First-principles data

Calculations on Mg2BN2I in C2/c with SCAN+rVV10 yield an electron effective mass of 0.31 m_0.
Calculations on VSnS3Se in P3m1 (on the lattice of VPtS3Se) with HSE06+D3(BJ) yield a net magnetization of 0.17 Bohr magnetons per atom.
Calculations on Al2MgSe4 in I-42m (+3% biaxial (001) strain at constant perpendicular cell length) with GW (G0W0@r2SCAN) yield a theoretical electronic band gap of 3.53 eV.
Calculations on SnCuZr in P63mc with HSE06 hybrid DFT (remark: doubtful: it includes the strain energy of another functional's geometry) yield a formation energy of -0.47 eV/atom.
Calculations on RuNb11 in Immm with SevenNet-0 (machine-learned potential) yield a compression modulus of 171 GPa.
Calculations on V3Ba2O9 in P21 (+2.25% axial strain along [001] at fixed cross-section) with DFT (PBEsol) yield a maximum site-projected spin moment of 0.716 μB, an elastic strain energy of 2.745 meV per atom and a σ (uniaxial, tension positive) of 2.676 GPa.
Calculations on SrSb2SnO6 in R3 with HSE06 hybrid DFT yield a theoretical lowest direct bandgap of 4.218 eV.
With HSE06 hybrid DFT, we obtain for SnPb3MgSe5 in R3m (at the lattice parameters of MgPb3SnS5) a N(E) within ~0.2 eV of E_F of 0.013 states/eV per atom.